According to transition-state theory on HSE06-D3(BJ)//r²SCAN+rVV10, the ligand transfer F* + AlCl3 → Cl* + AlFCl2, which hands Cl to a top Al atom (originally bonded to 2 O and 2 F) on a-Al2O3 surface, F surface density 7.2 nm⁻² (1.11 nm² supercell) (remark: r2SCAN+rVV10 missed its lab check on barriers; one patch of a glass that a learned potential made; the barrier may be largely the molecule's release from another site; the products lie above the transition state; the surface is metastable, as it has a lower form) has a log10 of the surface reaction rate constant in s⁻¹ at 150 °C, from the adsorbed state of 0.7, a log10 of the surface reaction rate constant in s⁻¹ at 250 °C, from the adsorbed state of 2.9 and a log10 of the surface reaction rate constant in s⁻¹ at 350 °C, from the adsorbed state of 4.4.
According to transition-state theory on rev-vdW-DF2//r²SCAN+rVV10, the reaction SiH2Cl* → SiHCl* + H* (decomposition of an adsorbed fragment; the group's H moves to a surface Si atom that is three or more bonds from its site, and its Si atom bonds to a surface Si atom that is two bonds from its site) at the two atoms of one dimer (Ge-SiH2Cl and Ge-Cl) on otherwise clean Si(001)-2×1 (2.36 nm² cell) (remark: r2SCAN+rVV10 missed its lab check on barriers; a lower path may exist; may be too high, as neighbouring dimers tilt alike at a saddle; other bonds change too; the reference surface relaxed to a lower form) has a log10[k(400 °C)/s⁻¹] of 2.7, a log10[k(600 °C)/s⁻¹] of 4.9, a log10[k(800 °C)/s⁻¹] of 6.3 and a log10[k(1000 °C)/s⁻¹] of 7.3.
According to transition-state theory on r²SCAN+rVV10, the reaction Si-H* + FeCp2 → Si-Fe(C5H5)* + CpH (ligand exchange on a hydrogen-ended surface) on Si(100)-(2×1), with one H on each dimer atom (1.18 nm² cell) (remark: not checked against measurements; a spin crossing wasn't calculated; the products lie above the transition state) has a log10 of the surface reaction rate constant in s⁻¹, starting from the adsorbed state, at 100 °C of -14.5, a log10 of the surface reaction rate constant in s⁻¹, starting from the adsorbed state, at 200 °C of -8.7, a log10 of the surface reaction rate constant in s⁻¹, starting from the adsorbed state, at 300 °C of -4.8 and a log10 of the surface reaction rate constant in s⁻¹, starting from the adsorbed state, at 400 °C of -2.1.
According to transition-state theory on RPBE//r²SCAN+rVV10, the reaction SiH3* → SiH2* + H* (decomposition of an adsorbed fragment; the group's H moves to a surface Ge atom that is three or more bonds from its site, and its Si atom bonds to a surface Ge atom that is two bonds from its site) at the two atoms of one dimer (Ge-SiH3 and Ge-H) on otherwise bare Ge(001)-(2×1) strained −3.0% in plane (2.41 nm² supercell) (remark: r2SCAN+rVV10 missed its lab check on barriers; a lower path may exist; a state with two lone dangling bonds may have a lower, spin-polarized form) has a log10[k(300 °C)/s⁻¹] of -1.9, a log10[k(400 °C)/s⁻¹] of 0.2 and a log10[k(500 °C)/s⁻¹] of 1.8.
According to transition-state theory on rev-vdW-DF2//r²SCAN+rVV10, the reaction O-H* + O-GaMe2* → (O)2GaMe* + CH4 (later ligand exchange; following O-H* + GaMe3 → O-GaMe2* + CH4; the grafted Ga is bonded to one O and one OH of the surface) on hydroxylated monoclinic HfO2(-111), with 2.3 terminal OH and 2.3 bridging OH per nm² (1.31 nm² cell) (remark: r2SCAN+rVV10 missed its lab check on barriers) has a lg(k/s⁻¹) for passage through the transition state at 100 °C of -6.4, a lg(k/s⁻¹) for passage through the transition state at 200 °C of -2.2, a lg(k/s⁻¹) for passage through the transition state at 300 °C of 0.4 and a lg(k/s⁻¹) for passage through the transition state at 400 °C of 2.3.
According to transition-state theory on ωB97M-V//r²SCAN+rVV10, the reaction AsH2C(CH3)3(g) → AsHC(CH3)3* + H* (dissociative adsorption; AsHC(CH3)3 goes to the Ga atom and H to the Sb atom) at two bonded surface atoms (bare Ga and bare Sb) on clean (110) face of GaSb (1.58 nm² supercell) (remark: r2SCAN+rVV10 missed its lab check on barriers) has a log10 of the surface reaction rate constant in s⁻¹, starting from the adsorbed state, at 400 °C of 1.5, a log10 of the surface reaction rate constant in s⁻¹, starting from the adsorbed state, at 550 °C of 3.6 and a log10 of the surface reaction rate constant in s⁻¹, starting from the adsorbed state, at 700 °C of 5.0.
At the transition-state theory on RPBE//r²SCAN+rVV10 level, the etch step *TaOCl2 + *Cl → TaOCl3(g) (the Ta is an adatom, and takes Cl from the terrace) on Ta(110) with a terrace Cl density of 3.3 per nm² (1.23 nm² supercell) (remark: not checked against measurements; the products lie above the transition state) shows a lg(k/s⁻¹) for passage over the barrier at 25 °C of 1.3, a lg(k/s⁻¹) for passage over the barrier at 250 °C of 6.2 and a lg(k/s⁻¹) for passage over the barrier at 600 °C of 8.7.
According to transition-state theory on HSE06-D3(BJ)//r²SCAN+rVV10, the reaction PH2C(CH3)3(g) → PHC(CH3)3* + H* (dissociative adsorption; PHC(CH3)3 goes to the In atom and H to the P atom) at two bonded surface atoms (bare In and bare P) on adsorbate-free InP(111)A in its (2×2) phase (1.80 nm² supercell) (remark: r2SCAN+rVV10 missed its lab check on barriers) has a log10 of the surface reaction rate constant in s⁻¹, starting from the adsorbed state, at 400 °C of 4.8, a log10 of the surface reaction rate constant in s⁻¹, starting from the adsorbed state, at 550 °C of 6.3 and a log10 of the surface reaction rate constant in s⁻¹, starting from the adsorbed state, at 700 °C of 7.3.